Simulation summary

HfO2 in Pca21, Al on Hf's site, net spin 1 μB at charge 0 and 0 μB at charge -1
functional: DD-r2SCAN
remark: the same atoms are lower as another defect
E(-1/0) - E_VBM: 1.50 eV
E_CBM - E(-1/0): 5.38 eV

3C-SiC in F-43m, C on Si's site next to C on Si's site, in its lowest form at each charge
functional: DD-r2SCAN
remark: not checked against measurements
E(+1/+2) - E_VBM: 0.20 eV
∂(ε(+2/+1) − E_VBM)/∂P: -5 meV/GPa
rate of change with pressure of EC − ET for the (+2/+1) level: 3 meV/GPa

ordered Hf0.5Zr0.5O2 in P-1, As incorporated on the O sublattice, at the 2i position of the ordered alloy, a site surrounded by 1 Hf, 2 Zr and 1 O atoms at 2.20 Å on average
functional: DD-RSH-CAM
remark: the carriers may be the host's own; a charge may not be stable; this method missed its lab check
E(-3/-1) - E_VBM: 6.18 eV
E_CBM - E(-3/-1): 0.35 eV